Simulation summary

| formula | case | functional | remark | 0 K thermochemical threshold energy [eV] |
|---|---|---|---|---|
| gas-phase dissociative electron attachment e⁻ + Se(NHMe)(NEtMe) → Se(NHMe)⁻ + NEtMe | - | ωB97M-V//ωB97X-D3(BJ) | not checked against measurements | 0.48 |
| gas-phase dissociative electron attachment e⁻ + GaBr3(SMe2) → GaBr2(SMe2) + Br⁻ | - | CCSD(T)//ωB97X-D3(BJ) | not checked against measurements | 0.53 |
| the gas-phase dissociative ionization e⁻ + PCl2(hmds) → PCl(hmds)⁺ + Cl + 2 e⁻ | hmds: bis(trimethylsilyl)amido | B2GP-PLYP-D3(BJ)//ωB97X-D3(BJ) | not checked against measurements | 9.69 |
| the gas-phase ion-pair formation e⁻ + Te(NH2)(NHtBu) → Te(NH2)⁻ + NHtBu⁺ (rearranged) + e⁻ | - | PBE0-D3(BJ)//ωB97X-D3(BJ) | not checked against measurements | 5.51 |
| gas-phase DI process e⁻ + TaCl4(NiPr2) → 2e⁻ + TaCl4⁺ + NiPr2 | - | PBE0-D3(BJ)//ωB97X-D3(BJ) | not checked against measurements | 10.35 |
| gas-phase dissociative ionization e⁻ + MnCp(CO)2(PF3) → MnCp(CO)2 + PF3⁺ + 2 e⁻ | - | r2SCAN-D4//ωB97X-D3(BJ) | not checked against measurements; the double hybrid and the other functionals disagree; a ground state's spin is unsure | 13.29 |
| the gas-phase ion-pair formation e⁻ + SnMe(NMe2) → SnMe⁻ + NMe2⁺ (rearranged) + e⁻ | - | r2SCAN-D4//ωB97X-D3(BJ) | not checked against measurements | 7.52 |
| the gas-phase dissociative ionization e⁻ + Ti(iPr)Cl3 → TiCl3⁺ + iPr + 2 e⁻ | - | CCSD(T)//ωB97X-D3(BJ) | not checked against measurements; some of this molecule's thresholds have a large triples correction | 11.12 |
| gas-phase dissociative electron attachment e⁻ + SiCl3(iPr-amd) → SiCl3 + iPr-amd⁻ | iPr-amd: N,N'-diisopropylacetamidinato | r2SCAN-D4//ωB97X-D3(BJ) | not checked against measurements | 2.10 |
| dissociative electron attachment to gas-phase ZrCl3(NiPr2) forming NiPr2⁻ and ZrCl3 | - | PBE0-D3(BJ)//ωB97X-D3(BJ) | not checked against measurements | 3.24 |
| gas-phase dissociative ionization e⁻ + Nb(O)HEt2 → Nb(O)HEt + C2H5⁺ + 2 e⁻ | - | r2SCAN-D4//ωB97X-D3(BJ) | not checked against measurements | 10.94 |
| the gas-phase dissociative ionization e⁻ + Cu(nacnac)(SMe2) → Cu(nacnac) + Me2S⁺ + 2 e⁻ | nacnac: N,N'-dimethyl-2,4-pentanediiminato | r2SCAN-D4//ωB97X-D3(BJ) | not checked against measurements | 9.54 |
| the gas-phase ion-pair formation e⁻ + NbCl4(SMe) → NbCl4⁻ + SMe⁺ (rearranged) + e⁻ | - | PBE0-D3(BJ)//ωB97X-D3(BJ) | not checked against measurements | 7.52 |
| the gas-phase dissociative electron attachment e⁻ + YCl2(OtBu) → YCl2 + OtBu⁻ | - | r2SCAN-D4//ωB97X-D3(BJ) | not checked against measurements | 3.28 |
| gas-phase dissociative electron attachment e⁻ + ScCl2(OSiMe3) → ScCl2⁻ + OSiMe3 | - | ωB97M-V//ωB97X-D3(BJ) | not checked against measurements; unsure, as CCSD(T) disagrees | 4.18 |
| the gas-phase dissociative ionization e⁻ + PMe2(OiPr) → PMe(OiPr)⁺ + CH3 + 2 e⁻ | - | CCSD(T)//ωB97X-D3(BJ) | not checked against measurements | 9.92 |
| the gas-phase dissociative ionization e⁻ + CrCp(CO)2(NO) → CrCp(CO)(NO) + CO⁺ + 2 e⁻ | - | ωB97M-V//ωB97X-D3(BJ) | not checked against measurements; the double hybrid and the other functionals disagree; spin-contaminated | 15.34 |
| the gas-phase dissociative electron attachment e⁻ + PH(NEt2)2 → PH(NEt2) + NEt2⁻ | - | PBE0-D3(BJ)//ωB97X-D3(BJ) | not checked against measurements | 2.07 |
| electron attachment to isolated Mn(OH)(Me-amd) followed by cleavage to the Mn(OH)⁻ anion and neutral Me-amd | Me-amd: N,N'-dimethylacetamidinato | PBE0-D3(BJ)//ωB97X-D3(BJ) | not checked against measurements | 2.88 |
| gas-phase ion-pair formation e⁻ + MeSH → SMe⁺ (rearranged) + H⁻ + e⁻ | parent molecule: methanethiol | B2GP-PLYP-D3(BJ)//ωB97X-D3(BJ) | not checked against measurements | 10.95 |
| gas-phase dissociative electron attachment e⁻ + Te(OH)(OtBu) → Te(OH) + OtBu⁻ | - | B2GP-PLYP-D3(BJ)//ωB97X-D3(BJ) | not checked against measurements | 0.68 |
| gas-phase dissociative electron attachment e⁻ + SbH(tBu)2 → SbH(tBu) + tBu⁻ | - | B2GP-PLYP-D3(BJ)//ωB97X-D3(BJ) | not checked against measurements | 2.16 |
| the gas-phase dissociative ionization e⁻ + Hf(iPr)Cl3 → HfCl3 + iPr⁺ + 2 e⁻ | - | CCSD(T)//ωB97X-D3(BJ) | not checked against measurements | 10.46 |
| gas-phase dissociative ionization e⁻ + Ti(NMe2)2(OH) → Ti(NMe2)(OH) + NMe2⁺ (rearranged) + 2 e⁻ | - | PBE0-D3(BJ)//ωB97X-D3(BJ) | not checked against measurements | 9.33 |